* PdIn2 in C2/m: DFT-PBEsol DOS within ~0.4 eV of E$_{F}$ 0.376 states/eV per atom
* monoclinic Mo-Ag compound Mo$_{7}$Ag in C2/m, #12, neutral Mo monovacancy (site 2 of 4), 32-atom cell, Ag-rich: PET-MAD-S 1.6 (machine-learned potential) E$_{f}$ 2.83 eV
* trigonal Sc-Co-Zn compound ScCoZn in P31m, #157, substitutional Ir on the Co site (next to 6 Sc and 3 Zn), 1 in 9: r2SCAN+rVV10 DOS within ~0.4 eV of E$_{F}$ 0.705 states/eV per atom
* monoclinic Ba-Pb-Bi compound Ba$_{4}$Pb$_{2}$Bi$_{5}$ in P2/m, #10: DFT-PBEsol V/N 37.3 Å3/atom
* trigonal Sn$_{4}$VS$_{5}$Se$_{5}$ in P3m1, #156, neutral Sn monovacancy (site 3 of 4), 45-atom cell: HSE06+D3(BJ) DOS within ~0.4 eV of E$_{F}$ 0.155 states/eV per atom, spin polarization near the Fermi level -14.61 %, net spin magnetic moment per cell 7.367 μB
* hexagonal titanium molybdenum boride TiMoB$_{4}$ in P6/mmm, #191, neutral Mo monovacancy, 24-atom cell: DFT-PBEsol DOS within ~0.4 eV of E$_{F}$ 0.277 states/eV per atom
* tetragonal GaAg$_{2}$BS$_{4}$ in I$\bar{4}$, #82, (100) facet, 11.0 Å film: DFT-r2SCAN E$_{vac}$ − E$_{VBM}$ 5.89 eV
* monoclinic scandium indium nitride Sc$_{2}$InN$_{3}$ in C2/c, #15, neutral In-on-Sc antisite (site 2 of 2), 36-atom cell: r2SCAN+D3(BJ) calculated widest DOS gap near the Fermi level E$_{F}$ 1.974 eV, calculated E$_{gap}$ (HOMO-LUMO) 1.974 eV
* triclinic Y$_{6}$As$_{2}$SbBi$_{3}$ in P$\bar{1}$, #2, substitutional La on the Y site (next to 3 As and 3 Bi), 1 in 18: DFT-r2SCAN length of lattice vector a 4.339 Å, b-axis length 8.739 Å, length of lattice vector c 9.745 Å, average distance from the impurity site to the 6 nearest atoms 3.143 Å, relative variation of the volume per atom 1.014 %
* rhombohedral scandium indium sulfide ScInS$_{2}$ in R$\bar{3}$m, #166, (11$\bar{2}$0) facet, 5.5 Å film: TASK CBM depth below vacuum 3.07 eV
* orthorhombic potassium cadmium chloride KCdCl$_{3}$ in Imma, #74: HISS+SOC calculated widest DOS gap near the Fermi level E$_{F}$ 4.428 eV, calculated E$_{gap}$ (HOMO-LUMO) 4.428 eV
* monoclinic Co-Cu compound CoCu$_{7}$ in P2$_{1}$/m, #11, (010) facet, 6.2 Å film: DFT-r2SCAN (remark: doubtful) surface energy γ 1.85 J m-2
* monoclinic Cu-In-Sn compound CuIn$_{2}$Sn$_{2}$ in C2/c, #15, (110) facet, 11.2 Å film: vdW-DF3-opt2 work function φ 4.27 eV
* K2TiBrCl5 in I4mm: DFT-PBEsol (remark: doubtful) CBM effective mass 2.03 mₑ
* cubic Hf-Pd-Zn compound HfPdZn$_{2}$ in F$\bar{4}$3m, #216, (110) facet, 8.9 Å film: DFT-r2SCAN work function φ 4.36 eV
* rhombohedral Zr-V-W compound Zr$_{2}$V$_{3}$W in R$\bar{3}$m, #166: HSE12s DOS within ~0.4 eV of E$_{F}$ 1.224 states/eV per atom
* triclinic Ga$_{4}$In$_{4}$SSe$_{7}$ in P1, #1: DFT (LDA) calculated widest DOS gap near the Fermi level E$_{F}$ 0.382 eV, calculated E$_{gap}$ (HOMO-LUMO) 0.382 eV
* monoclinic manganese palladium oxide MnPdO$_{4}$ in C2/m, #12, neutral O monovacancy (next to 1 Mn and 2 Pd), 36-atom cell: r2SCAN+rVV10 (remark: not the ground state) mean outward displacement of first-shell atoms from the defect site -0.020 Å, maximum change in position of a host atom 0.095 Å
* orthorhombic Ba-Ag-Al compound Ba$_{4}$Ag$_{3}$Al in Pmm2, #25: DFT-r2SCAN V/N 36.8 Å3/atom
* Nb, film with its surfaces parallel to the (111) planes, about 11 Å thick: DFT (LDA) DOS within ~0.2 eV of E$_{F}$ 0.884 states/eV per atom
* Y6C2NTe3, (010) film, about 11 Å thick ({11-20} on the underlying hexagonal axes), with Se for the outermost Te: DFT-r2SCAN work function φ 2.98 eV
* Ba2CuZn in Amm2: MACE-MPA-0 (machine-learned potential) V/N 34.4 Å3/atom
* elpasolite NaCs$_{2}$SbCl$_{6}$, neutral Cl monovacancy, 40-atom cell: DFT (LDA) net spin magnetic moment per cell 1 μB, maximum atom-resolved spin moment 0.674 μB
* cubic rubidium magnesium cadmium fluoride Rb$_{2}$MgCdF$_{6}$ in Fm$\bar{3}$m, #225, (110) facet, 6.0 Å film: DFT-PBEsol CBM depth below vacuum 3.71 eV